Simulation summary

ordered SbSeBr0.5Cl0.5 (Cm, #8); rVV10; K0: 27 GPa